First-principles data

Compound  System  Functional  Remark  Result
elementary step SiF₄* → SiF₃* + F* on Si-covered Mo(321) with 16.2 preadsorbed Si atoms per nm²  supercell area of 1.11 nm²  rev-vdW-DF2  not checked against measurements; the surface itself rearranges  reaction energy (each species adsorbed separately) -0.27 eV
dissociation step *CH₂C → *CH₂ + *C on the (110) facet of CoAl terminated by both Al and Co  -  r2SCAN+rVV10//rev-vdW-DF2  not checked against measurements; the slab's lower magnetic state isn't used  reaction energy (each species adsorbed separately) 0.62 eV
bare Ru(0001) surface  reaction [C4H9S]* + AlMe2(OiPr) → Me* + [C4H9S]AlMe(OiPr)* (AlMe2(OiPr) = isopropoxodimethylaluminium) at a full inhibitor layer of butanethiol (bound by BuSH → C4H9S* + ½ H2; 5.7 per nm²), less one molecule per cell,, surface cell area 1.57 nm²  optB88-vdW//r2SCAN+rVV10  not checked against measurements  reaction energy (from the separated reactants to the adsorbed products) -1.06 eV
amorphous SiO₂ with 4.1 OH/nm²  reaction O-[C3H9Si]* + MoCl5 → O-MoCl4* + [C3H9Si]Cl at a full inhibitor layer of (dimethylamino)trimethylsilane (bound by SiMe3(NMe2) + H* → SiC3H9* + C2H7N; 2.8 per nm²), less one molecule per cell,, surface cell area 1.45 nm²  rev-vdW-DF2//r2SCAN+rVV10  not checked against measurements; one patch of a glass that a learned potential made; the slab has a lower form  reaction energy (from the separated reactants to the adsorbed products) -0.10 eV; reaction energy (from the separated reactants to the separated products) 0.08 eV
surface reaction [Al(N(CH₃)₂)Br]_ad → [Al(N(CH₃)₂)]_ad + Br_ad on γ-TiAl(110) terminated by Al  -  rev-vdW-DF2  this method puts whole depositions too far uphill  reaction energy (each species adsorbed separately) 0.77 eV
amorphous TiO₂ with 4.1 OH/nm²  reaction O-H* + MoCl5 → O-MoCl4* + HCl at a full inhibitor layer of 3-hexyne (bound by hexyne + H* → C6H11*; 2.7 per nm²), less one molecule per cell,, surface cell area 1.46 nm²  rev-vdW-DF2//r2SCAN+rVV10  not checked against measurements; one patch of a glass that a learned potential made  reaction energy (from the separated reactants to the adsorbed products) -0.61 eV
the reaction Ta(CH3)3Cl2* + AlH2* → Ta(CH3)3Cl* + AlH2Cl* on Al-terminated Al3Ta(110)  -  RPBE//rev-vdW-DF2  this method puts whole depositions too far uphill; an adsorbed state has a lower form, perhaps behind a barrier  reaction energy (each species adsorbed separately) -1.60 eV
the reaction CH3CH(CH2)CH3* → CH3C(CH2)CH3* + H* on Al-terminated θ-CuAl2(001)  -  RPBE//rev-vdW-DF2  not checked against measurements  reaction energy (each species adsorbed separately) 0.54 eV
the reaction AlHF2* → AlF2* + H* on Al-terminated Al3Ti(110)  -  optB88-vdW//rev-vdW-DF2  this method puts whole depositions too far uphill  reaction energy (each species adsorbed separately) 0.14 eV
amorphous Al₂O₃ with 7.2 OH/nm²  reaction O-H* + MoCl5 → O-MoCl4* + HCl at a full inhibitor layer of pyrrole (bound by pyrrole + OH* → C4H4N* + H2O; 2.7 per nm²), less one molecule per cell,, surface cell area 1.11 nm²  HSE06-D3(BJ)//r2SCAN+rVV10  not checked against measurements; its electronic state is in doubt; one patch of a glass that a learned potential made; the separated products may be too high; the slab has a lower form  reaction energy (from the separated reactants to the separated products) -1.12 eV
cyclo[CH(SiH₂)CHCHCHCH](a) → Cp(a) + SiH₂(a) step on a NbSi₂(101̄2) slab with Si termination  -  optB88-vdW//rev-vdW-DF2  not checked against measurements  reaction energy (each species adsorbed separately) 0.31 eV
strained Ge₀.₈₇₅Sn₀.₁₂₅(001)-(2×1):H, lattice-matched in plane to Ge (−1.9%), with the reaction site excluded from the H coverage  reaction Cl* + H* → HCl(g) (recombinative desorption) at the two atoms of one dimer (Ge-Cl and Ge-H), 2.56 nm² supercell  rev-vdW-DF2//r2SCAN+rVV10  not checked against measurements; one random arrangement of the alloy  reaction energy (to the separated products) 1.55 eV; reaction energy (to the adsorbed products, before desorption) 1.39 eV; desorption energy of the gaseous product 0.16 eV
amorphous InGaZnO₄ with 6.9 OH/nm²  reaction O-H* + O-SiH2(NHtBu)* → (O)2SiH2* + tBuNH2 (later ligand exchange; following O-H* + SiH2(NHtBu)2 → O-SiH2(NHtBu)* + tBuNH2; the grafted Si is bonded to one O of the surface), 1.16 nm² supercell  RPBE//r2SCAN+rVV10  not checked against measurements; one patch of a glass that a learned potential made  reaction energy (to the separated products, at the best site found) -0.49 eV
m-HfO₂(1̄11) fluorinated to 18.3 F per nm²  ligand transfer F* + AlCl(CH3)2 → CH3* + AlFCl(CH3), which hands CH3 to a top Hf atom (originally bonded to 5 F and 3 O), 1.31 nm² supercell  ωB97M-V//r2SCAN+rVV10  not checked against measurements; other bonds change too; the starting site has a lower form; the surface is metastable, as it has a lower form  reaction energy (from the separated reactants to the separated products) 0.38 eV; reaction energy (from the separated reactants to the adsorbed products, before desorption) -1.11 eV; desorption energy of the gaseous product 1.49 eV
loss of one O atom from adsorbed HCHO to the surface, forming CH₂* and O*, on Si-terminated TaSi₂(101̄2)  -  rev-vdW-DF2  not checked against measurements; the surface itself rearranges  reaction energy (each species adsorbed separately) -1.33 eV
otherwise H-terminated Si(001)-(2×1) with rebonded SB steps  reaction BH2* + H* → BH* + H2(g) (elimination from an adsorbed fragment; the group's H leaves with the other site's H) at two neighbouring rebonded atoms at a step's foot (Si-BH2 and Si-H), 4.73 nm² supercell  RPBE//r2SCAN+rVV10  not checked against measurements; the initial surface has a lower form; the surface rearranged as it relaxed  reaction energy (to the separated products, at the best site found) 0.70 eV
reaction Sc(Me-amd)3* → Sc(Me-amd)2* + Me-amd* on Al/Sc-terminated Al3Sc(111)  Me-amd: N,N'-dimethylacetamidinate  optB88-vdW//rev-vdW-DF2  this method puts whole depositions too far uphill  reaction energy (each species adsorbed separately) -0.28 eV
the reaction Ir(cod)(Cp)* + H* → Ir(cod)* + CpH* on Ir(111)  cod: 1,5-cyclooctadiene  RPBE//rev-vdW-DF2  this method puts whole depositions too far uphill  reaction energy (each species adsorbed separately) -1.95 eV
*AlHCl → *AlCl + *H over Cu(111)  -  r2SCAN+rVV10//rev-vdW-DF2  this method puts whole depositions too far uphill  reaction energy (each species adsorbed separately) -0.26 eV
MoO₂(NH₃)Br₂(ad) → MoO₂(NH₃)Br(ad) + Br(ad) on β-Mo₂N(001) (Mo/N-terminated)  -  r2SCAN+rVV10//rev-vdW-DF2  this method puts whole depositions too far uphill  reaction energy (each species adsorbed separately) 0.10 eV
the reaction COH* → CO* + H* on Rh(111)  -  optB88-vdW//rev-vdW-DF2  not checked against measurements  reaction energy (each species adsorbed separately) -0.72 eV
SiCO glass without hydrogen (carbon content 9 at.%, represented by Si₄₂C₁₀O₆₄)  reaction Si-O + H2 → Si-H + H-O of one molecule with one Si-O bond, one bond chosen for a low TS, 1.7 Å long, coordination 3 O + 1 C at the attacked Si and 2 Si at the leaving O, angle at that O 125°  r2SCAN on r2SCAN+rVV10 geometries  the same calculation in r2SCAN+rVV10 missed its lab check on reaction energies; the glass is a bond-switching model  reaction energy (from the free gas and the empty glass, negative if favourable) -0.31 eV
bare W(110) surface  reaction SiMe2(NMe2)2 → C6H17N2Si* + H* (by C-H scission; SiMe2(NMe2)2 = bis(dimethylamino)dimethylsilane), surface cell area 1.13 nm²  rev-vdW-DF2//r2SCAN+rVV10  not checked against measurements  reaction energy (from the separated reactants to the adsorbed products) -2.03 eV
bare Nb(110) surface  etch step HCl(g) → Cl (on 3 Nb) + H (on 3 Nb) (HCl breaking its H-Cl bond), 1.23 nm² supercell  RPBE//r2SCAN+rVV10  not checked against measurements  reaction energy (from the separated reactants to the product) -2.78 eV
the reaction SiHCH3* → CH3* + SiH* on Si-terminated C54-TiSi2(111)  -  RPBE//rev-vdW-DF2  not checked against measurements  reaction energy (each species adsorbed separately) 0.50 eV
β-Si₃N₄(0001) terminated with 6.0 NH₂ and 6.0 NH groups per nm²  reaction N-SiH2(NEt2)* + H → N-SiH(NEt2)* + H2 (hydrogen abstraction by a radical; following N-H* + SiH2(NEt2)2 → N-SiH2(NEt2)* + HNEt2; the grafted Si is bonded to one NH of the surface), cell area 1.50 nm²  HSE06-D3(BJ)//r2SCAN+rVV10  not checked against measurements  reaction energy (from the separated reactants to the separated products) -0.58 eV; reaction energy (from the separated reactants to the adsorbed products, before desorption) -0.67 eV; desorption energy of the gaseous product 0.09 eV
bare Pt(111)  reaction MoO2Cl2 → MoO2Cl* + Cl* (dissociative adsorption), 1.07 nm² cell  r2SCAN+rVV10  not checked against measurements; its electronic state is in doubt  reaction energy (from the separated reactants to the product) -1.64 eV; reaction energy (from the separated reactants to the product, at the best site found) -1.92 eV
surface step MoBr₄* + Si* ⟶ MoBr₃* + SiBr* on Mo₃Si(110) terminated by Si  -  r2SCAN+rVV10//rev-vdW-DF2  this method puts whole depositions too far uphill  reaction energy (each species adsorbed separately) -0.37 eV
bare GaP(001)(2×4) mixed-dimer surface  reaction In(CH3)3(g) → In(CH3)2* + CH3* (dissociative adsorption; In(CH3)2 goes to the P atom and CH3 to the Ga atom) at the two atoms of one dimer (bare Ga and bare P), 2.36 nm² supercell  ωB97M-V//r2SCAN+rVV10  not checked against measurements  reaction energy (from the separated reactants to the product) -1.60 eV
AlN glass  reaction Al-N + NH3 → Al-NH2 + H-N of one molecule with one Al-N bond, at one 1.86 Å bond picked for a low product, with the attacked Al bonded to 4 N, and the leaving N to 4 Al at angles of 94°, 101° and 139° to the bond  r2SCAN on r2SCAN+rVV10 geometries  the same calculation in r2SCAN+rVV10 missed its lab check on reaction energies; a learned potential made the glass; other bonds change too; the search is unsure in glasses with a metal; the attacked bond doesn't fully break; includes a lasting rearrangement of the glass  reaction energy (from the free gas and the empty glass, negative if favourable) -0.52 eV
Zr₂Al₂O₇ glass  reaction Al-O + NH3 → Al-NH2 + H-O of one molecule with one Al-O bond, averaged over 3 representative bonds  PBE0-D3(BJ) on r2SCAN+rVV10 geometries  the same calculation in r2SCAN+rVV10 missed its lab check on reaction energies; a learned potential made the glass; the search is unsure in glasses with a metal; at some sites the attacked bond doesn't fully break; at some sites it includes a lasting rearrangement of the glass  reaction energy (from the free gas and the empty glass, negative if favourable) 1.26 eV
amorphous WO₃ with 4.1 OH/nm² (model of the native oxide on W)  reaction HfCp2Cl2 → Hf(C5H5)2Cl* + Cl* (HfCp2Cl2 = dichlorobis(cyclopentadienyl)hafnium), surface cell area 1.46 nm²  HSE06-D3(BJ)//r2SCAN+rVV10  not checked against measurements; one patch of a glass that a learned potential made  reaction energy (from the separated reactants to the adsorbed products) -1.04 eV